At the PBEsol level, the (001) surface plane of cotunnite PbCl2 in Pnma, #62 (thickness t = 10.0 Å) shows an electron affinity of 4.38 eV. At the HSE06 level, the (010) surface plane of monoclinic Pb2HgS3 in C2/m, #12 (thickness t = 14.8 Å) shows an electron affinity of 3.98 eV.